* Ge2Sc2STe4 (Cm): DFT (PBEsol) m_h* (harmonic average over directions) 0.287 m_0
* Ba2ZrSnO6 (P4/mmm), under uniaxial strain of +1% in the [100] direction, other dimensions fixed: WC m_h* (harmonic average over directions) 1.361 m_0, strain energy 1.312 meV per atom, uniaxial tensile stress (negative in compression) 2.832 GPa
* CdGe2I6 (P-3m1), +0.75% shear strain between [11-20] and [1-100]: DFT-LDA m_h* (harmonic average over directions) 0.985 m_0, strain energy 0.095 meV per atom, shear stress σ_s 0.122 GPa
* ScGa2AlN4 (Cm): DFT (PBE) m_h* (harmonic average over directions) 1.721 m_0
* Y2AlN3 (P-3m1), under an applied pressure of 8 GPa: PW91 m_h* (harmonic average over directions) 0.421 m_0
* Ge2SiN4 (R3m): DFT (r2SCAN) m_h* (harmonic average over directions) 0.693 m_0
* α-boron (R-3m): DFT (PBEsol) m_h* (harmonic average over directions) 0.278 m_0; vs experiment: B (β-rhombohedral, R-3m): hole mass 1.8 m_e
* CdHgZn3Te5 (Cm), under uniaxial strain of +1% in the [001] direction: PBE+D4 m_h* (harmonic average over directions) 0.116 m_0, strain energy 0.231 meV per atom, uniaxial tensile stress (negative in compression) 0.314 GPa
* theta-aluminum oxide, under uniaxial strain of +1.6% in the [010] direction: DFT-LDA m_h* (harmonic average over directions) 4.180 m_0, strain energy 2.437 meV per atom, uniaxial tensile stress (negative in compression) 5.493 GPa
* TaSbO5 (P2/m): DFT (PBEsol) m_h* (harmonic average over directions) 1.575 m_0
* Ga4AlAs5 (Cm): DFT (PBE) m_h* (harmonic average over directions) 0.076 m_0
* GeC4Si3 (P3m1), under an applied pressure of 5 GPa: revPBE m_h* (harmonic average over directions) 0.627 m_0
* PbSi5Ge5C (Cm): LAK m_h* (harmonic average over directions) 0.123 m_0
* MgCdSnGeO6 (R3), under uniaxial strain of +2% in the [1-100] direction: RPBE m_h* (harmonic average over directions) 2.057 m_0
* GaAlN2 (P3m1), ε_biax = +1.6% in the (0001) plane, all other strains zero: DFT (r2SCAN) m_h* (harmonic average over directions) 0.706 m_0, strain energy 8.530 meV per atom, half-trace of the in-plane stress tensor (compression negative) 7.819 GPa
* InGa2BN4 (P3m1), under an applied pressure of 4 GPa: LAK m_h* (harmonic average over directions) 0.582 m_0
* CdI2, sheet: DFT (PBE) m_h* (harmonic average over directions) 0.738 m_0
* GaInO3 (P63/mmc): DFT (r2SCAN) m_h* (harmonic average over directions) 1.549 m_0
* TaVO5 (Pmn21): DFT (PBEsol) m_h* (harmonic average over directions) 2.306 m_0
* gallium(III) phosphide: PW91 m_h* (harmonic average over directions) 0.189 m_0; vs experiment: hole mass 0.5 m_e (298 K)
* Ge3Si3N8 (C2), +1.5% biaxial strain in the (100) plane: DFT (PBEsol) (remark: doubtful) m_h* (harmonic average over directions) 1.327 m_0
* Lu4AlNbO10 (Cc): DFT (PBE) (remark: doubtful) m_h* (harmonic average over directions) 6.565 m_0
* TiSnS4 (P-3m1), +0.8% biaxial strain in the (0001) plane: PBE+D3(BJ) (remark: doubtful: the gap is so narrow that the bands may be inverted) m_h* (harmonic average over directions) 0.621 m_0
* ScSi2NbO8 (I-4m2), +2.4% (001) biaxial strain: RPBE m_h* (harmonic average over directions) 2.236 m_0
* yttrium chromite (Pnma), -1% (100) biaxial strain: DFT (PBE) (remark: not the ground state) m_h* (harmonic average over directions) 2.402 m_0, highest spin magnetic moment among all atomic sites 2.752 Bohr magnetons, strain energy 2.234 meV per atom, half-trace of the in-plane stress tensor (compression negative) -3.011 GPa; vs experiment: unstrained YCrO3 (Pnma): ordered moment 2.96 μB (for Cr, 4.2 K)
* CsPd2O3 (R-3m): revTPSS (remark: doubtful) m_h* (harmonic average over directions) 1.032 m_0
* Sr2HfSnO6 (C2/m): DFT-LDA m_h* (harmonic average over directions) 2.117 m_0
* tetragonal PTO, ε_biax = +1.6% in the (110) plane, all other strains zero: mBJ m_h* (harmonic average over directions) 0.621 m_0
* AlB3As4 (P-43m), ε_biax = -4.5% in the (001) plane, all other strains zero: DFT-LDA m_h* (harmonic average over directions) 0.237 m_0
* Cs2NaAlCl6 (Fm-3m), -1% (001) biaxial strain: DFT (PBEsol) (remark: doubtful) m_h* (harmonic average over directions) 1.563 m_0
* HfTiSi2O8 (I-4m2), +2.4% (001) biaxial strain: DFT (PBE) m_h* (harmonic average over directions) 2.205 m_0, half-trace of the in-plane stress tensor (compression negative) 7.261 GPa
* titanium orthosilicate (F-43m): SCAN (remark: doubtful) m_h* (harmonic average over directions) 1.661 m_0